First-principles data

formula  symmetry  system  theory  remark  result
MgZn  Pmma  -  DFT-PBE  -  average DOS within approximately ±0.2 eV of the Fermi level 0.305 states/eV per atom; mean magnitude of the group velocity on the Fermi surface 9.814 10⁵ m/s
NbCrN2  P-6m2  AFM, alternating (0001) planes  DFT-PBEsol  doubtful  magnetic moment per atom 0.00 μB per atom
W3Ta  Pm-3n  (110)-plane biaxial strain: +1%  DFT-r2SCAN  -  average DOS within approximately ±0.2 eV of the Fermi level 0.666 states/eV per atom
modified pyrochlore CrNiRbF6  Imma  -  DFT-r2SCAN  -  magnetic moment per atom 0.00 μB per atom